{"formula": "tetragonal Mg4ZrAg5", "sg": "P4/mmm, tetragonal", "case": "(110) surface, d_slab = 9.0 Å", "xc": "mBEEF", "remark": "doubtful: it includes the strain energy of another functional's geometry", "specific surface energy [J/m^2]": 1.03}
{"formula": "tetragonal Ag3Cu7", "sg": "P4/mmm, tetragonal", "case": "(101) surface, d_slab = 8.4 Å", "xc": "vdW-DF2", "remark": "doubtful: it includes the strain energy of another functional's geometry", "specific surface energy [J/m^2]": 0.76}
{"formula": "tetragonal TiCo3", "sg": "I4/mmm, tetragonal", "case": "(100) surface, d_slab = 3.6 Å", "xc": "PBEsol", "specific surface energy [J/m^2]": 2.64}
{"formula": "hexagonal CuZnAs", "sg": "P6_3mc, hexagonal", "case": "(11-20) surface, d_slab = 8.2 Å", "xc": "HSE06", "remark": "doubtful: it includes the strain energy of another functional's geometry", "specific surface energy [J/m^2]": 0.67}
{"formula": "trigonal CoPdNi4", "sg": "P3m1, trigonal", "case": "(11-20) surface, d_slab = 7.6 Å", "xc": "HSEsol", "remark": "doubtful: it includes the strain energy of another functional's geometry", "specific surface energy [J/m^2]": 1.70}
{"formula": "tetragonal CoPd3", "sg": "P4/mmm, tetragonal", "case": "(110) surface, d_slab = 5.7 Å", "xc": "SevenNet-l3i5 (machine-learned potential)", "specific surface energy [J/m^2]": 1.36}
{"formula": "half-Heusler HfRhAs", "sg": "F-43m, cubic", "case": "(110) surface, d_slab = 10.6 Å", "xc": "GAM", "specific surface energy [J/m^2]": 1.41}
{"formula": "orthorhombic TiMnSb", "sg": "Pnma, orthorhombic", "case": "(010) surface, d_slab = 3.8 Å", "xc": "PBEsol", "remark": "doubtful", "specific surface energy [J/m^2]": 1.47}